Calculated properties

AlPSe (C2/m, monoclinic), at 600 K by r2SCAN+rVV10 → a-axis lattice thermal conductivity 1.2 W m-1 K-1, κL along b 12 W m-1 K-1, κL,c 3.5 W m-1 K-1